Crystal  Space group  System  Theory  Result
Li2MoO4  Fddd  no spin  HSE06  calculated bandgap energy 6.2 eV
silver metaborate (AgBO2)  Cc, monoclinic  Mg substitutional on B  the study of a defect (r²SCAN, against HSE06's band edges)  defect formation energy (DFE) with E_F at the center of the band gap, under defect-favoring growth conditions 1.08 eV; defect formation energy at mid-gap on the lowest-energy site under the most favorable growth conditions 1.08 eV
Ti3Cu4Al2  Cmcm, orthorhombic  -  r2SCAN  maximum local magnetic moment 1.04 μB; μ_0M 0.39 T; modulus of the electron spin polarization P(E_F) 3 %; magnetic energy difference ΔE = E_other − E_FM (lowest-energy other order) 42 meV per magnetic atom
Sr2Au3Ga  Cm, monoclinic  spin polarization neglected  r2SCAN  formation energy per atom -0.8 eV atom⁻¹
KLi2FeO3  Cmcm, orthorhombic  -  r²SCAN+U  formation energy per atom -1.8 eV atom⁻¹
Mn3Fe  Immm, orthorhombic  (001) face, sites: 1  RPA, on RPBE's structures  ΔE_H* (RPA) -0.67 eV; CO adsorption energy E_ads calculated within the random-phase approximation (RPA) -1.38 eV; E_ads(H) − E_ads(CO) (RPA) 0.71 eV
glaserite-type tripotassium sodium diselenate  P-3m1, trigonal  -  HSE06  calculated bandgap energy 6.0 eV
bismuth oxytelluride (Bi2O2Te)  I4/mmm, tetragonal  (001) face  r2SCAN  r²SCAN adsorption energy of H2O -0.60 eV